Calculated properties

| Crystal | Space group | System | Theory | Bulk modulus [GPa] |
|---|---|---|---|---|
| CsRbPdGe2 | P-6m2 | - | DFT-r2SCAN | 18 |
| Hf4InC2Sb | #187 | - | SevenNet-l3i5 (machine-learned potential) | 129 |
| GaInAl2N4 | #12 | constrained to the ScInAl2N4 lattice | DFT-PBEsol | 188 |
| Nb7W | #139 | - | DFT-r2SCAN | 189 |
| MnCr2GeSe6 | R3 | - | MACE-MPA-0 (machine-learned potential) | 57 |
| Ta4Ru | #87 | - | PET-OMat-S (machine-learned potential) | 216 |
| TaCu2 | I4/mmm | - | DFT-PBEsol | 184 |
| Cr2Mo5 | #12 | - | DFT-r2SCAN | 268 |
| Nb4Ta3Mo2 | #164 | constrained to the Nb4W3Mo2 lattice | DFT-r2SCAN | 236 |
| MgPt8 | #139 | - | EAM (force field) | 240 |
| Cu2InGaSe4 | #82 | - | SOGGA | 26 |
| InGa5N3As3 | #25 | - | DFT-PBEsol | 98 |